DFT results

* bare Cu(111) versus bare amorphous Al2O3, initial uptake of HfCl4 after the inhibitor (dimethylamino)trimethylsilane (100 Pa; a full layer wherever it stays), under 10 Pa of precursor: transition-state theory on r2SCAN+rVV10 (no better than guessing on published processes) (remark: this method missed its lab check on sticking probabilities; first steps on ideal surfaces, not a film's selectivity; one patch of a glass that a learned potential made; the limits are for a further step that takes 1 s or no time; this approach missed its lab check on selectivity; uptake on bare Al2O3 may be too high) lower limit of log10 of the uptake rate on Cu(111) over that on bare Al2O3 (150 °C) -3.0, lower limit of log10 of the uptake rate on Cu(111) over that on bare Al2O3 (250 °C) -5.5, lower limit of log10 of the uptake rate on Cu(111) over that on bare Al2O3 (350 °C) -7.2, upper limit of log10 of the uptake rate on Cu(111) over that on bare Al2O3 (150 °C) 0.0, upper limit of log10 of the uptake rate on Cu(111) over that on bare Al2O3 (250 °C) 0.0, upper limit of log10 of the uptake rate on Cu(111) over that on bare Al2O3 (350 °C) 0.0